Computed values

[r2SCAN+U] K2CuNiO4 (Pmn21): density ρ = 3.18 g/cc, E_hull (compound itself excluded from the hull) = 13 meV atom⁻¹
[r2SCAN meta-GGA] Mg6OsTe35O78 (P1): density ρ = 5.85 g/cc, cohesive energy (E_coh) = 3.92 eV atom⁻¹
[r2SCAN meta-GGA] GeIrO4 (P2/m): density ρ = 7.67 g/cc, E_hull (compound itself excluded from the hull) = 237 meV atom⁻¹, cohesive energy (E_coh) = 4.87 eV atom⁻¹
[optB86b-vdW] NbBr2 (I4/m): density ρ = 4.83 g/cc, E_hull (compound itself excluded from the hull) = 129 meV atom⁻¹, density of states at the Fermi energy = 0.42 per eV per atom
[r2SCAN+rVV10] Na12CaO7 (R-3): density ρ = 2.42 g/cc, E_hull (compound itself excluded from the hull) = 127 meV atom⁻¹, cohesive energy (E_coh) = 3.23 eV atom⁻¹
[r2SCAN meta-GGA] K3Fe2Co10As36 (P1): density ρ = 6.83 g/cc, E_hull (compound itself excluded from the hull) = 23 meV atom⁻¹, cohesive energy (E_coh) = 3.48 eV atom⁻¹, density of states at the Fermi energy = 0.21 per eV per atom
[r2SCAN meta-GGA] CsBaAu2Al (Cmcm): density ρ = 5.83 g/cc, E_hull (compound itself excluded from the hull) = 110 meV atom⁻¹, cohesive energy (E_coh) = 3.10 eV atom⁻¹, density of states at the Fermi energy = 0.75 per eV per atom
[r2SCAN meta-GGA] hafnium oxide (Pnma): density ρ = 8.29 g/cc, cohesive energy (E_coh) = 7.68 eV atom⁻¹; vs experiment: HfO2 (monoclinic, P21/c): cohesive energy = 7.6959 eV per atom (0 K); HfO2 (phase not stated): density = 10.2 g/cm³